Computed values

Compound, Symmetry, System, experimental value, Functional, Remark, Result
double perovskite LiLa2SbO6, -, -, -, "r2SCAN, of the electrons alone, at long wavelengths", -, optical index n 2.036; birefringence Δn 0.035
K5Mo4O14F, C2/c, -, -, "at 0 K, the Pockels tensor", -, maximum clamped Pockels coefficient r^S 0.00 pm/V; maximum clamped n³r/ε (ε along the applied field) 0.00 pm/V; clamped n³r along the optimal direction 0.0 pm/V
beta-Li2SO4, P21/c, -, formation enthalpy = -343.33 kcal/mol (β), r2SCAN+rVV10, -, ΔEf -2.07 eV per atom
Zr5FeSn2, I4/mcm, -, -, r2SCAN+rVV10, -, magnetization M 0.15 Bohr magnetons per atom
OsP2O, P21/m, -, -, r2SCAN, -, calculated density 7.63 g/cm3; energy above the convex hull of competing phases 286 meV per atom; cohesive energy Ec 5.25 eV per atom
BaThN2, R-3m, -, -, r2SCAN, -, average volume per atom 19.9 Å3/atom
ZnBe2Cl6, Ibam, -, -, HSE06, -, calculated smallest direct gap 6.76 eV
YScSb2, R-3m, -, -, r2SCAN, -, "r2SCAN electron-phonon resistivity at room temperature in the lowest-resistivity direction 19.40 μΩ·cm; r2SCAN electrical resistivity anisotropy ratio (max/min) 1.02; ρph(77 K) from Ziman's formula with r2SCAN 2.87 μΩ·cm; r2SCAN phonon-limited TCR at room temperature 0.36 % per K; τ_Drude (300 K, r2SCAN) 42.7 fs; Drude plasma frequency calculated with r2SCAN 2.42 eV"
Lu2ScRuC4, Immm, -, -, r2SCAN, -, largest atom-resolved magnetic moment 0.17 μ_B; spontaneous magnetization 0.00 T; modulus of the electron spin polarization P(EF) 0.0 %; FM stabilisation energy against the most favourable competing order -1 meV per magnetic atom
CuTeI, P21/c, -, -, r2SCAN+rVV10, -, conduction-band density of states effective mass 0.98 m_e; effective electron mass mn* in the direction of lowest mass 0.34 m_e; m*e along the heaviest axis 1.44 m_e; vertical energy gap from the conduction band edge to the next band up 0.60 eV; valence-band DOS effective mass 2.74 m_e; minimum eigenvalue of the hole effective-mass tensor 0.72 m_e
PbZnF6, R-3, -, -, HSE06, -, calculated energy band gap 4.09 eV
K4ZnBi2, R-3m, temperature: 300, -, "Boltzmann equation in PET-MAD, on a structure that the potential relaxed and DFT didn't", -, "isotropic average of the lattice thermal conductivity κl at room temperature from MLP-based BTE calculations 0.69 W/mK; lattice thermal conductivity along the most conductive direction at room temperature from the Boltzmann transport equation with a machine-learned potential 0.70 W/mK; smallest eigenvalue of κ_lat (ML potential, phonon BTE, T = 300 K) 0.68 W/mK; κph anisotropy ratio (max/min, 300 K, MLFF + BTE) 1.02; isotopically pure mean κL at room temperature (MLIP, BTE) 0.69 W/mK; average phonon linewidth-to-frequency ratio at room temperature from the Boltzmann transport equation with a machine-learned interatomic potential 5.1 %"
half-Heusler CePdBi, -, -, -, r2SCAN+rVV10, the magnetic order is undecided, largest atom-resolved magnetic moment 0.98 μ_B; spontaneous magnetization 0.00 T; FM stabilisation energy against the most favourable competing order 0.0 meV per magnetic atom
Na2ZnSnO4, P2/m, -, -, r2SCAN, -, εs 10.5
RbIr4Ge3, P4/mmm, -, -, r2SCAN, -, calculated density 11.01 g/cm3; energy above the convex hull of competing phases 108 meV per atom; cohesive energy Ec 5.30 eV per atom; density of states at the Fermi energy 0.27 per eV per atom
Ti2CuBe16, R3m, -, -, r2SCAN, -, ΔEf -0.21 eV per atom
LiAg7, Fm-3m, -, -, "PBEsol, quasi-harmonic to first order", -, orientationally averaged linear TEC α at room temperature (GGA-PBEsol) 18.1 10⁻⁶/K; thermodynamic Gruneisen parameter γth from PBEsol at room temperature 2.24
SrYbNi2N2, P-4m2, -, -, r2SCAN, -, average volume per atom 15.3 Å3/atom
Sr3(AsO4)2, R-3m, -, -, r2SCAN, -, average volume per atom 13.9 Å3/atom
Li2HgO2, I4/mmm, -, -, "an independent-particle absorption spectrum (r2SCAN+rVV10, shifted to HSE06's gap)", -, ε∞ (IPA) 4.83; independent-particle birefringence Δn in the long-wavelength limit 0.371; n(0) (IPA) 2.20; variation of the optical absorption onset with polarisation 0.38 eV; calculated optical absorption edge minus bandgap 1.20 eV
RbNaTiO3, C2/c, -, -, r2SCAN+rVV10, -, average volume per atom 14.6 Å3/atom
NaZnNb3O9, Cc, -, -, r2SCAN, -, average volume per atom 12.2 Å3/atom
ScNiAs, F-43m, -, -, r2SCAN+rVV10, -, min. optical phonon freq. 215 1/cm; highest phonon frequency at Γ with the non-analytical term correction 295 1/cm
Ni3Pd3Si2P, P-62m, -, -, LDA, -, average volume per atom 11.9 Å3/atom